transition-state theory on PBEsol run on Cu adatom on pseudomorphic 2 ML Rh/Ru(0001) (remark: not checked against measurements; the added element's arrangement is assumed; only a scale, as the barrier is under 3 kT) finished: jump rate per path along the easiest diffusion direction at 250 °C = 1.6e+11 s⁻¹, jump rate per path along the easiest diffusion direction at 400 °C = 2.8e+11 s⁻¹